{"formula": "SrLa2Bi9", "sg": "P4/mmm", "case": "neutral V_Bi (site 3 of 4), cell size N_atoms = 24", "xc": "r²SCAN+SOC", "density of electronic states g(E) within roughly 0.4 eV on either side of the Fermi level [states/eV per atom]": 0.604}
{"formula": "ScZrSnC", "sg": "P-3m1", "xc": "r²SCAN+SOC", "density of electronic states g(E) within roughly 0.4 eV on either side of the Fermi level [states/eV per atom]": 0.370}
{"formula": "Co3Ni5Ge8", "sg": "Pm", "xc": "r²SCAN+SOC", "density of electronic states g(E) within roughly 0.4 eV on either side of the Fermi level [states/eV per atom]": 0.357}
{"formula": "Ir3Ni", "sg": "P-6m2", "xc": "HISS", "density of electronic states g(E) within roughly 0.4 eV on either side of the Fermi level [states/eV per atom]": 0.827}